Computed values

According to r2SCAN with a full core hole, an O atom (neighbours Ga at 1.85 Å (which has 4 O), Ga at 1.87 Å (4 O), Zn at 1.89 Å (4 O); 3.71 Å from the defect) at an O vacancy (charge 0; the missing O was bonded to 2 Ga and 1 Zn; nearest metals Zn at 1.5 Å, Ga at 1.8 Å, Ga at 2.1 Å, Zn at 3.1 Å and Zn at 3.3 Å) in amorphous mixed oxide of indium, gallium and zinc in the atomic proportions 1:1:2 (remark: such values missed their lab check; a learned potential made the glass; includes a lasting rearrangement of the glass) has a shift of the onset of the O K-edge absorption (relative to the same atom without the defect) of -0.08 eV and a shift of the centroid of the O K-edge absorption (relative to the same atom without the defect) of 0.37 eV.
According to r2SCAN with a full core hole, an O atom (neighbours Ga at 1.82 Å (which has 4 O), Ga at 1.86 Å (4 O), Zn at 1.98 Å (5 O); 3.28 Å from the defect) at an O vacancy (charge 0; the missing O was bonded to 2 In and 2 Zn; nearest metals In at 1.4 Å, Zn at 2.0 Å, Zn at 2.0 Å, Zn at 3.3 Å and Ga at 3.3 Å) in amorphous phase of InGaZnO4 (270 K/ps quench) (remark: such values missed their lab check; a learned potential made the glass; the structure isn't a minimum in HSE06; includes a lasting rearrangement of the glass) has a shift of the onset of the O K-edge absorption (relative to the same atom without the defect) of 0.20 eV and a shift of the centroid of the O K-edge absorption (relative to the same atom without the defect) of 0.26 eV.
At the r2SCAN with a full core hole level, an O atom (neighbours Ga at 1.89 Å (which has 3 O), Zn at 1.93 Å (4 O), In at 2.11 Å (5 O); 3.18 Å from the defect) at an O vacancy (charge 0; the missing O was bonded to 2 In, 1 Ga and 1 Zn; nearest metals Zn at 1.7 Å, Ga at 1.7 Å, In at 2.6 Å, In at 3.0 Å and In at 3.7 Å) in amorphous mixed oxide of indium, gallium and zinc in the atomic proportions 3:2:1 (remark: such values missed their lab check; a learned potential made the glass) shows a shift of the onset of the O K-edge absorption (relative to the same atom without the defect) of -0.45 eV and a shift of the centroid of the O K-edge absorption (relative to the same atom without the defect) of 0.09 eV.
At the LAK with a full core hole on r2SCAN geometries level, an O atom (neighbours Ga at 1.88 Å (which has 4 O), In at 2.08 Å (4 O), In at 2.13 Å (4 O); 2.35 Å from the defect) at an O vacancy (charge 0; the missing O was bonded to 3 In and 1 Ga; nearest metals In at 1.6 Å, In at 2.0 Å, Ga at 2.4 Å, In at 2.4 Å and In at 3.7 Å) in amorphous indium gallium oxide with an atomic In:Ga ratio of 1:1 (remark: such values missed their lab check; a learned potential made the glass) shows a shift of the onset of the O K-edge absorption (relative to the same atom without the defect) of -0.17 eV and a shift of the centroid of the O K-edge absorption (relative to the same atom without the defect) of -0.24 eV.
According to r2SCAN with a full core hole, an O atom (neighbours Ga at 1.88 Å (which has 4 O), Zn at 1.97 Å (4 O), Zn at 2.01 Å (3 O), Zn at 2.03 Å (4 O); 3.19 Å from the defect) at an O vacancy (charge +2; the missing O was bonded to 2 Ga and 1 Zn; nearest metals Zn at 2.3 Å, Ga at 2.9 Å, Ga at 2.9 Å, Zn at 3.0 Å and Zn at 3.2 Å) in amorphous gallium zinc oxide with an atomic Ga:Zn ratio of 1:5 (remark: such values missed their lab check; a learned potential made the glass; includes a lasting rearrangement of the glass) has a shift of the onset of the O K-edge absorption (relative to the same atom without the defect) of 0.43 eV and a shift of the centroid of the O K-edge absorption (relative to the same atom without the defect) of 0.33 eV.
At the r2SCAN with a full core hole level, an O atom (neighbours Zn at 1.93 Å (which has 3 O), Zn at 1.94 Å (4 O), Zn at 2.01 Å (4 O), Zn at 2.13 Å (4 O); 1.95 Å from the defect) at an O vacancy (charge +2; the missing O was bonded to 4 Zn; nearest metals Zn at 2.1 Å, Zn at 2.4 Å, Zn at 2.5 Å, Zn at 3.1 Å and Zn at 3.2 Å) in amorphous indium zinc oxide with an atomic In:Zn ratio of 1:5 (remark: such values missed their lab check; a learned potential made the glass; includes a lasting rearrangement of the glass) shows a shift of the onset of the O K-edge absorption (relative to the same atom without the defect) of 0.26 eV and a shift of the centroid of the O K-edge absorption (relative to the same atom without the defect) of -0.38 eV.
At the LAK with a full core hole on r2SCAN geometries level, an O atom (neighbours Zn at 2.07 Å (which has 3 O), Zn at 2.07 Å (4 O), Zn at 2.11 Å (5 O), Zn at 2.13 Å (5 O), Zn at 2.32 Å (5 O); 2.67 Å from the defect) at an O vacancy (charge 0; the missing O was bonded to 4 Zn; nearest metals Zn at 1.4 Å, Zn at 1.6 Å, Zn at 1.7 Å, Zn at 2.3 Å and Zn at 3.1 Å) in amorphous indium zinc oxide with an atomic In:Zn ratio of 1:2 (remark: such values missed their lab check; a learned potential made the glass) shows a shift of the onset of the O K-edge absorption (relative to the same atom without the defect) of -0.30 eV and a shift of the centroid of the O K-edge absorption (relative to the same atom without the defect) of 0.01 eV.
At the r2SCAN with a full core hole level, an O atom (neighbours In at 2.10 Å (which has 5 O), In at 2.15 Å (3 O), In at 2.20 Å (6 O); 3.15 Å from the defect) at an O vacancy (charge 0; the missing O was bonded to 3 In; nearest metals In at 1.6 Å, In at 2.0 Å, In at 2.4 Å, Zn at 3.1 Å and In at 3.5 Å) in amorphous indium zinc oxide with an atomic In:Zn ratio of 2:1 (remark: such values missed their lab check; a learned potential made the glass) shows a shift of the onset of the O K-edge absorption (relative to the same atom without the defect) of -0.19 eV and a shift of the centroid of the O K-edge absorption (relative to the same atom without the defect) of -0.23 eV.
According to LAK with a full core hole on r2SCAN geometries, an O atom (neighbours In at 2.01 Å (which has 5 O), In at 2.08 Å (5 O), In at 2.09 Å (5 O); 2.44 Å from the defect) at an O vacancy (charge +2; the missing O was bonded to 3 In; nearest metals In at 2.1 Å, In at 2.2 Å, In at 2.4 Å, In at 2.8 Å and In at 3.3 Å) in amorphous In2O3 (remark: such values missed their lab check; a learned potential made the glass) has a shift of the onset of the O K-edge absorption (relative to the same atom without the defect) of 0.00 eV and a shift of the centroid of the O K-edge absorption (relative to the same atom without the defect) of -0.20 eV.
At the LAK with a full core hole on r2SCAN geometries level, an O atom (neighbours Ga at 1.97 Å (which has 4 O), Ga at 2.10 Å (5 O), In at 2.12 Å (6 O), In at 2.23 Å (7 O); 1.89 Å from the defect) at an O vacancy (charge +2; the missing O was bonded to 2 In and 1 Ga; nearest metals Ga at 2.0 Å, In at 2.3 Å, In at 2.5 Å, Ga at 2.7 Å and In at 3.0 Å) in amorphous indium gallium oxide with an atomic In:Ga ratio of 2:1 (remark: such values missed their lab check; a learned potential made the glass) shows a shift of the onset of the O K-edge absorption (relative to the same atom without the defect) of 0.69 eV and a shift of the centroid of the O K-edge absorption (relative to the same atom without the defect) of -0.83 eV.
At the r2SCAN with half a core hole level, an O atom (neighbours Ga at 1.87 Å (which has 4 O), In at 2.11 Å (5 O), In at 2.19 Å (6 O); 2.53 Å from the defect) at an O vacancy (charge +2; the missing O was bonded to 3 Ga; nearest metals Ga at 1.9 Å, Ga at 2.2 Å, Ga at 2.6 Å, In at 2.8 Å and Ga at 3.1 Å) in amorphous indium gallium oxide with an atomic In:Ga ratio of 1:2 (remark: such values missed their lab check; a learned potential made the glass; includes a lasting rearrangement of the glass) shows a shift of the onset of the O K-edge absorption (relative to the same atom without the defect) of 0.00 eV and a shift of the centroid of the O K-edge absorption (relative to the same atom without the defect) of -0.31 eV.
At the r2SCAN with half a core hole level, an O atom (of a hydroxyl; neighbours In at 2.18 Å (which has 5 O), In at 2.22 Å (6 O), In at 2.55 Å (6 O); H at 0.971 Å; 0.97 Å from the defect) at interstitial H (charge +1; as a hydroxyl; nearest metals In at 2.6 Å, In at 2.7 Å, In at 2.7 Å, Zn at 2.9 Å and Ga at 2.9 Å) in amorphous mixed oxide of indium, gallium and zinc in the atomic proportions 5:1:6 (remark: such values missed their lab check; a learned potential made the glass; includes a lasting rearrangement of the glass) shows a shift of the onset of the O K-edge absorption (relative to the same atom without the defect) of 2.27 eV and a shift of the centroid of the O K-edge absorption (relative to the same atom without the defect) of 1.41 eV.
According to r2SCAN with a full core hole, an O atom (of a hydroxyl; neighbours Ga at 1.88 Å (which has 4 O), In at 2.11 Å (4 O); H at 1.005 Å; 1.0 Å from the defect) at interstitial H (charge +1; as a hydroxyl; nearest metals Ga at 2.4 Å, Ga at 2.5 Å, In at 2.6 Å, Ga at 2.7 Å and In at 3.0 Å) in amorphous mixed oxide of indium, gallium and zinc in the atomic proportions 1:2:1 (remark: such values missed their lab check; a learned potential made the glass) has a shift of the onset of the O K-edge absorption (relative to the same atom without the defect) of 2.00 eV and a shift of the centroid of the O K-edge absorption (relative to the same atom without the defect) of 1.25 eV.
According to LAK with a full core hole on r2SCAN geometries, an O atom (neighbours Ga at 1.86 Å (which has 5 O), Ga at 1.87 Å (4 O), Ga at 1.90 Å (5 O); 3.82 Å from the defect) at an O vacancy (charge 0; the missing O was bonded to 3 Ga; nearest metals Ga at 1.5 Å, Ga at 1.8 Å, Ga at 2.1 Å, Ga at 3.2 Å and Ga at 3.5 Å) in amorphous indium gallium oxide with an atomic In:Ga ratio of 1:5 (remark: such values missed their lab check; a learned potential made the glass) has a shift of the onset of the O K-edge absorption (relative to the same atom without the defect) of 0.45 eV and a shift of the centroid of the O K-edge absorption (relative to the same atom without the defect) of -0.22 eV.
At the r2SCAN with a full core hole level, an O atom (neighbours Ga at 1.85 Å (which has 4 O), Zn at 2.01 Å (3 O), Zn at 2.07 Å (5 O), Ga at 2.13 Å (5 O); 2.76 Å from the defect) at an O vacancy (charge 0; the missing O was bonded to 1 Ga and 3 Zn; nearest metals Zn at 1.7 Å, Zn at 1.7 Å, Zn at 1.9 Å, Ga at 2.1 Å and Ga at 3.3 Å) in amorphous mixed oxide of indium, gallium and zinc in the atomic proportions 1:3:6 (remark: such values missed their lab check; a learned potential made the glass) shows a shift of the onset of the O K-edge absorption (relative to the same atom without the defect) of -0.15 eV and a shift of the centroid of the O K-edge absorption (relative to the same atom without the defect) of -0.21 eV.
At the LAK with a full core hole on r2SCAN geometries level, the O atom (of those within 4 Å) whose 1s level changes most at an O vacancy (charge 0) in amorphous mixed oxide of indium, gallium and zinc in the atomic proportions 5:1:3 (remark: such values missed their lab check; a learned potential made the glass; some sites may ionize in a larger cell; some sites aren't minima in HSE06) shows a shift of the onset of the O K-edge absorption (relative to the same atom without the defect, mean over 21 sites) of -0.34 eV, a shift of the onset of the O K-edge absorption (relative to the same atom without the defect, lowest of 21 sites) of -1.10 eV, a shift of the onset of the O K-edge absorption (relative to the same atom without the defect, highest of 21 sites) of 0.14 eV, a scatter (1σ) of the shift of the onset of the O K-edge absorption (over 21 sites) of 0.29 eV, a shift of the onset of the O K-edge absorption (relative to the same atom without the defect, mean over the 6 sites where it's bonded to 2 In and 1 Ga) of -0.21 eV and a shift of the onset of the O K-edge absorption (relative to the same atom without the defect, mean over the 5 sites where it's bonded to 3 In and 1 Zn) of -0.46 eV.
At the r2SCAN with half a core hole level, an O atom (of a hydroxyl; neighbours Zn at 1.99 Å (which has 4 O), In at 2.17 Å (6 O), Ga at 2.27 Å (5 O); H at 0.982 Å; 0.98 Å from the defect) at interstitial H (charge +1; as a hydroxyl; nearest metals Zn at 2.3 Å, Ga at 2.6 Å, Ga at 2.7 Å, In at 2.9 Å and Zn at 2.9 Å) in amorphous mixed oxide of indium, gallium and zinc in the atomic proportions 1:1:4 (remark: such values missed their lab check; a learned potential made the glass) shows a shift of the onset of the O K-edge absorption (relative to the same atom without the defect) of 1.66 eV and a shift of the centroid of the O K-edge absorption (relative to the same atom without the defect) of 1.41 eV.
According to r2SCAN with a full core hole, an O atom (neighbours Ga at 1.75 Å (which has 3 O), Zn at 1.89 Å (4 O), Zn at 1.91 Å (4 O); 3.47 Å from the defect) at an O vacancy (charge +2; the missing O was bonded to 2 Ga and 1 Zn; nearest metals Zn at 2.0 Å, Ga at 2.2 Å, Ga at 2.9 Å, Zn at 3.3 Å and Ga at 3.5 Å) in amorphous Ga-Zn oxide (Ga:Zn = 1:1) (remark: such values missed their lab check; a learned potential made the glass) has a shift of the onset of the O K-edge absorption (relative to the same atom without the defect) of -0.93 eV and a shift of the centroid of the O K-edge absorption (relative to the same atom without the defect) of 0.05 eV.
According to LAK with a full core hole on r2SCAN geometries, an O atom (neighbours Zn at 1.97 Å (which has 4 O), In at 2.09 Å (4 O), In at 2.16 Å (6 O), Zn at 2.23 Å (4 O); 2.84 Å from the defect) at an O vacancy (charge 0; the missing O was bonded to 3 In; nearest metals In at 2.0 Å, In at 2.3 Å, In at 2.6 Å, Zn at 3.2 Å and Zn at 3.3 Å) in amorphous In-Zn oxide (In:Zn = 1:1) (remark: such values missed their lab check; a learned potential made the glass; it may ionize in a larger cell) has a shift of the onset of the O K-edge absorption (relative to the same atom without the defect) of -0.35 eV and a shift of the centroid of the O K-edge absorption (relative to the same atom without the defect) of 0.01 eV.
According to LAK with a full core hole on r2SCAN geometries, an O atom (neighbours Ga at 1.89 Å (which has 5 O), Ga at 1.90 Å (4 O), Zn at 2.02 Å (4 O), Zn at 2.09 Å (4 O); 3.89 Å from the defect) at an O vacancy (charge +2; the missing O was bonded to 2 Ga and 2 Zn; nearest metals Ga at 2.1 Å, Ga at 2.3 Å, Zn at 2.4 Å, Zn at 2.7 Å and Ga at 3.6 Å) in amorphous gallium zinc oxide with an atomic Ga:Zn ratio of 2:1 (remark: such values missed their lab check; a learned potential made the glass) has a shift of the onset of the O K-edge absorption (relative to the same atom without the defect) of 0.66 eV and a shift of the centroid of the O K-edge absorption (relative to the same atom without the defect) of 0.14 eV.
At the r2SCAN with a full core hole level, an O atom (neighbours Ga at 1.88 Å (which has 3 O), In at 2.07 Å (5 O), In at 2.10 Å (6 O); 2.94 Å from the defect) at an O vacancy (charge 0; the missing O was bonded to 2 In, 1 Ga and 1 Zn; nearest metals Ga at 1.4 Å, In at 2.0 Å, In at 2.2 Å, Zn at 2.6 Å and Ga at 3.2 Å) in amorphous mixed oxide of indium, gallium and zinc in the atomic proportions 3:1:1 (remark: such values missed their lab check; a learned potential made the glass; it may ionize in a larger cell) shows a shift of the onset of the O K-edge absorption (relative to the same atom without the defect) of -0.69 eV and a shift of the centroid of the O K-edge absorption (relative to the same atom without the defect) of 0.16 eV.
According to LAK with a full core hole on r2SCAN geometries, an O atom (neighbours In at 2.08 Å (which has 5 O), In at 2.12 Å (5 O), In at 2.12 Å (5 O); 2.68 Å from the defect) at an O vacancy (charge +2; the missing O was bonded to 3 In; nearest metals In at 2.4 Å, In at 2.6 Å, In at 2.8 Å, In at 2.8 Å and Ga at 2.9 Å) in amorphous indium gallium oxide with an atomic In:Ga ratio of 3:1 (remark: such values missed their lab check; a learned potential made the glass) has a shift of the onset of the O K-edge absorption (relative to the same atom without the defect) of -0.44 eV and a shift of the centroid of the O K-edge absorption (relative to the same atom without the defect) of -0.20 eV.
According to r2SCAN with a full core hole, an O atom (neighbours Ga at 1.81 Å (which has 4 O), Ga at 1.87 Å (4 O), Zn at 1.92 Å (4 O); 2.65 Å from the defect) at an O vacancy (charge 0; the missing O was bonded to 1 In, 2 Ga and 1 Zn; nearest metals In at 1.6 Å, Ga at 1.7 Å, Ga at 2.3 Å, Zn at 2.8 Å and Ga at 3.4 Å) in amorphous mixed oxide of indium, gallium and zinc in the atomic proportions 2:3:1 (remark: such values missed their lab check; a learned potential made the glass) has a shift of the onset of the O K-edge absorption (relative to the same atom without the defect) of -0.44 eV and a shift of the centroid of the O K-edge absorption (relative to the same atom without the defect) of 0.09 eV.
According to LAK with a full core hole on r2SCAN geometries, an O atom (of a hydroxyl; neighbours Ga at 1.97 Å (which has 5 O), Ga at 2.03 Å (5 O); H at 0.976 Å; 0.98 Å from the defect) at interstitial H (charge +1; as a hydroxyl; nearest metals Ga at 2.5 Å, Ga at 2.5 Å, Ga at 2.7 Å, Ga at 2.7 Å and Ga at 2.8 Å) in amorphous mixed oxide of indium, gallium and zinc in the atomic proportions 1:4:1 (remark: such values missed their lab check; a learned potential made the glass) has a shift of the onset of the O K-edge absorption (relative to the same atom without the defect) of 1.70 eV and a shift of the centroid of the O K-edge absorption (relative to the same atom without the defect) of 0.66 eV.